Computed values

crystal; symmetry; system; functional; result; experiment
TaInF6; R-3m, rhombohedral; -; GW (G0W0 from HSE06); calculated lowest direct band-gap energy E_dir 7.914 eV; -
AgInSTe; I212121; -; HSE06 hybrid DFT; calculated lowest direct band-gap energy E_dir 1.158 eV; -
ZnCaO2; Cmcm, orthorhombic; -; r2SCAN meta-GGA; calculated lowest direct band-gap energy E_dir 2.848 eV; -
Ba4CaSe5; R-3m; +1.12% shear strain between [0001] and [1-100]; DFT (PBEsol); calculated lowest direct band-gap energy E_dir 2.069 eV; -
LaKSTe; R3m, rhombohedral; -; DFT (PBEsol); calculated lowest direct band-gap energy E_dir 2.080 eV; -
ordered In0.5Al0.5N; R3m, rhombohedral; +1.6% biaxial strain in the (10-10) plane; MGGAC; calculated lowest direct band-gap energy E_dir 1.252 eV; In0.5Al0.5N (alloy, wurtzite, P63mc): optical gap 2.56 eV (film, sputtered on sapphire, degenerate n-type 10^20-10^21 cm-3, Burstein-Moss shifted)
MoY6O12; R-3, rhombohedral; -; DD-RSH-CAM+SOC; calculated lowest direct band-gap energy E_dir 4.849 eV; -
TiSiO4; I41/a; -; DFT (PBEsol); calculated lowest direct band-gap energy E_dir 2.551 eV; -
In3Al4As7; R3m; -; HSE12s+SOC; calculated lowest direct band-gap energy E_dir 1.401 eV; -
halite (sodium chloride); -; +2.4% biaxial strain in the (110) plane; DFT-LDA; calculated lowest direct band-gap energy E_dir 4.958 eV; unstrained NaCl (Fm-3m): band gap 8.7 eV (single crystal, direct)
ZnAg2GeS4; Pc, monoclinic; on the lattice of Ag2ZnSiS4; DD-PBE0; calculated lowest direct band-gap energy E_dir 2.374 eV; unstrained ZnAg2GeS4 (tetragonal, I-42m): band gap 2.5 eV
rhombohedral tungsten disulfide; -; +2.4% uniaxial strain along [11-20]; HSE06+D3(BJ); calculated lowest direct band-gap energy E_dir 2.209 eV; unstrained WS2 (3R, R3m): smallest direct gap 2.06 eV (77 K, A exciton transition energy, exciton binding not added)
AlGa2As3; I-4m2, tetragonal; -; HSE03; calculated lowest direct band-gap energy E_dir 1.599 eV; -
half-Heusler TiPtGe; F-43m; +0.8% biaxial strain in the (001) plane; RS-DDH; calculated lowest direct band-gap energy E_dir 2.135 eV; -
ordered MoS0.5SeTe0.5; Pm, monoclinic; -2% biaxial strain in the (001) plane; DFT-LDA; calculated lowest direct band-gap energy E_dir 1.157 eV; -
GaCdSbSe; R3m, rhombohedral; -2% biaxial strain in the (0001) plane; HSE06 hybrid DFT; "calculated lowest direct band-gap energy E_dir 0.856 eV; energy difference ΔE with respect to the unstrained lattice 8.498 meV atom⁻¹; ⟨σ∥⟩ (tension positive) -2.266 GPa"; -